Within GGA-PBEsol, a (101)-oriented FeHfP surface [Pnma] (NM calculation) is found to have a surface energy γ of 2.42 J/m^2. Within r²SCAN, a (331)-oriented GaPd2Sc surface [Fm-3m] is found to have a surface energy γ of 1.47 J/m^2.